Calculated properties

When the recoil ejection of TiF from the surface of pristine TiN(100) after an uptake of 16.8 F atoms nm⁻² (kick along the outward normal to the group TiF as a whole, which has 5 Ti-N bonds to the surface and whose Ti lies 1.80 Å below the highest atom, 0.71 nm² cell at 0 K) is calculated with PBEsol on r2SCAN geometries (remark: not checked against measurements), the ΔE for removal of neutral TiF to infinity (all atoms frozen) is 9.49 eV.
When the recoil ejection of H from the surface of AlN(10-10), with one F on each top Al and one H on each top N (kick along the outward normal to the H atom, which has 1 H-N bond to the surface and lies 0.64 Å below the highest atom, 0.93 nm² cell at 0 K) is calculated with HSE06 on r2SCAN geometries (remark: not checked against measurements), the ΔE for removal of neutral H to infinity (all atoms frozen) is 5.25 eV.
When the recoil ejection of Cu from the surface of O/Cu(111) at a coverage of 13.7 atoms/nm² (kick along the outward normal to the Cu atom, which has 4 Cu-Cu and 2 Cu-O bonds to the surface and lies 0.93 Å below the highest atom, 0.66 nm² cell at 0 K) is calculated with r2SCAN+rVV10 on r2SCAN geometries (remark: the same calculation in r2SCAN missed its lab check on differences between elements' cohesive energies; may be of another electronic state than r2SCAN's), the ΔE for removal of neutral Cu to infinity (all atoms frozen) is 5.22 eV.
When the recoil ejection of Mg from the surface of clean (100) surface of MgO (kick 50° from the outward normal at a random open azimuth to the Mg atom, which has 5 Mg-O bonds to the surface and lies 0.04 Å below the highest atom, 1.41 nm² cell at 0 K) is calculated with r2SCAN (remark: not checked against measurements), the ΔE for removal of neutral Mg to infinity (all atoms frozen) is 11.17 eV.
When the recoil ejection of AlF from the surface of initially bare Al(100), then modified (added F: 3.1 per nm²) (kick along the outward normal to the group AlF as a whole with ligands that it shared with its neighbours, which has 7 Al-Al and 1 F-Al bonds to the surface and whose Al lies 3.82 Å below the highest atom, 1.27 nm² cell at 0 K) is calculated with r2SCAN+rVV10 on r2SCAN geometries (remark: the same calculation in r2SCAN missed its lab check on differences between elements' cohesive energies), the ΔE for removal of neutral AlF to infinity (all atoms frozen) is 5.13 eV.
When the recoil ejection of Si(NH3) from the surface of β-Si3N4(0001) surface with NH2 and NH densities of 6.0 and 6.0 nm⁻², then with 0.7 nm⁻² of HCl added (kick along the outward normal to the group Si(NH3) as a whole, which has 3 Si-N bonds to the surface and whose Si lies 2.70 Å below the highest atom, 1.50 nm² cell at 0 K) is calculated with HSE06 on r2SCAN geometries (remark: not checked against measurements), the ΔE for removal of neutral Si(NH3) to infinity (all atoms frozen) is 16.48 eV.
We ran PBEsol on r2SCAN geometries on the recoil ejection of H from the surface of (100) face of silicon, 2×1 reconstructed and covered with one hydrogen per dimer atom, after gaining 3.4 HCl units per square nanometer (kick along the outward normal to the H atom, which has 1 H-Si bond to the surface and lies 2.10 Å below the highest atom, 1.18 nm² cell at 0 K) (remark: the same calculation in r2SCAN missed its lab check on differences between elements' cohesive energies) and found that its ΔE for removal of neutral H to infinity (all atoms frozen) is 3.50 eV.
When the recoil ejection of F from the surface of hydroxylated monoclinic HfO2(001), with 7.6 bridging OH per nm², then modified (added HF: 0.9 per nm²) (kick along the outward normal to the F atom, which has 1 F-Hf bond to the surface and lies 0.08 Å below the highest atom, 1.06 nm² cell at 0 K) is calculated with r2SCAN (remark: not checked against measurements), the ΔE for removal of neutral F to infinity (all atoms frozen) is 7.17 eV.